Computed values

| Formula | Method | Migration energy [eV] |
|---|---|---|
| B migration along Si⁴⁺-O-Si⁴⁺ in amorphous SiO2 (model A, across site 1, Si-O-Si angle 119°) | HSE06 (CP2K, on relaxed structures, mesh: 1) | 0.87 |
| S hopping along Si⁰-Si²⁺-O at a Si(001)/SiO2 interface, model B (entry 55: Si-Si 2.36 Å, Si-O-Si 153°) at -1.5% strain | HSE06 (VASP, on a learned potential's structure, mesh: 2) | 3.26 |